DFT (r2SCAN) predicts that orthorhombic Au5Si2Sr (Immm) has a N_4d(E_F) of Sr in states/(eV·Sr atom) of 0.36, a N_5d(E_F) of Au in states/(eV·Au atom) of 0.090 and a N_3p(E_F) of Si in states/(eV·Si atom) of 0.39.
r2SCAN shifted to the HSE06 gap + SOC gives rhombohedral Cl6GaLiPb2 (R3) a refractive index extrapolated to infinite wavelength of 2.05, an optical dielectric constant of 4.21, an index of refraction n for 589 nm light of 2.15, a static electronic birefringence of 0.024, a Δn at 589 nm of 0.025 and a V_d of 13.
r2SCAN+rVV10 shifted to the HSE06 gap predicts that Ba3SrCa2Te6 (C2/m) has a theoretical absorption onset relative to the band gap of 0.66 eV, a direct absorption onset at α = 10 μm⁻¹ of 3.02 eV, a direct-transition absorption coefficient α(589 nm) of 0.00 per μm and an ideal PCE at 0.5 μm absorber thickness (direct transitions only) of 4.7 %.
hybrid DFT (HSE06) gives rhombohedral Na3O8Rh3Sn (R-3m) a theoretical energy band gap of 3.13 eV.